SrPb2O2Br2 (C2/m) by r2SCAN+rVV10 shifted to the HSE06 gap → n∞ 2.08, high-frequency dielectric constant 4.33, index of refraction n for 589 nm light 2.16, double refraction at long wavelengths 0.088, birefringence value (Δn) at λ = 589 nm 0.092, reciprocal dispersive power 19
Li4FeRuO6 (C2) by r2SCAN+U shifted to the HSE06 gap → n∞ 2.29, high-frequency dielectric constant 5.25, index of refraction n for 589 nm light 2.51, double refraction at long wavelengths 0.191, birefringence value (Δn) at λ = 589 nm 0.308, absorption threshold for vertical transitions at α = 1 μm⁻¹ 2.54 eV
TbIrGe2 (Immm) by r2SCAN → bulk modulus B0 135 GPa
Ba2LaInS5 (Cmc2_1) by r2SCAN+rVV10 shifted to the HSE06 gap → calculated offset of the absorption onset above the band gap 0.15 eV, absorption threshold for vertical transitions at α = 10 μm⁻¹ 3.83 eV, direct optical absorption coefficient α at λ = 589 nm 0.00 per μm, photovoltaic efficiency limit of a 0.5 μm film from direct optical transitions 9.2 %
Y6Ru5Ga (Immm) by r2SCAN → E_form -0.39 eV atom⁻¹
NaCaNpCl6 (P-31c) by r2SCAN+rVV10 → magnetization M 0.44 μB per atom
SrPuBr4 (R-3m) by r2SCAN+rVV10 → calculated band gap Eg 0.20 eV
BaCaTiO4 (P2_1/m) by r2SCAN shifted to the HSE06 gap → n∞ 1.85, high-frequency dielectric constant 3.42, index of refraction n for 589 nm light 1.88, double refraction at long wavelengths 0.078, birefringence value (Δn) at λ = 589 nm 0.084, reciprocal dispersive power 37
TiVCAs (P6_3mc) by r2SCAN → Im ε_inter at ħω = 3 eV 12, Im ε_inter at ħω = 5 eV 13
V4SiTe8 (F-43m) by r2SCAN+rVV10 → N(EF) including spin-orbit coupling 0.80 per eV per atom
orthorhombic Sr2VO4 by r2SCAN+U → single-crystal elastic constant C44 44.2 GPa, single-crystal elastic constant C55 33.4 GPa, single-crystal elastic constant C66 35.0 GPa
ZrCo4Sn6 (I-42m) by r2SCAN → magnetization M 0.09 μB per atom